Task: estimate the r2SCAN+rVV10 result for Ni3IrTe8 (space group C2/m).
Answer: nearest neighbours (Ni–Te) 2.57 Å and nearest neighbours (Ir–Te) 2.63 Å

Q: What does r2SCAN give for monoclinic Rb3BO3 (space group #14)?
A: The r2SCAN gap without the coupling is 3.21 eV.